[r2SCAN+D3(BJ)] Ne [Fm-3m]: Poisson's ratio (Hill) = 0.271
[DFT-HSE06] Mn3Si [Pm-3n] (remark: doubtful): Poisson's ratio (Hill) = 0.138, speed of sound (longitudinal, polycrystalline) = 5.375 km/s, transverse sound velocity v_t of the polycrystalline aggregate = 3.483 km/s, Debye temperature derived from elastic moduli = 456.7 K
[DFT-PBEsol] TiB12 [Fm-3m], using the HfB12 cell parameters: Poisson's ratio (Hill) = 0.182, speed of sound (longitudinal, polycrystalline) = 12.41 km/s, transverse sound velocity v_t of the polycrystalline aggregate = 7.740 km/s, Debye temperature derived from elastic moduli = 1289 K
[DFT-PBEsol] L12 Cu3Ag [Pm-3m]: Poisson's ratio (Hill) = 0.349, speed of sound (longitudinal, polycrystalline) = 4.725 km/s, transverse sound velocity v_t of the polycrystalline aggregate = 2.273 km/s, Debye temperature derived from elastic moduli = 325.1 K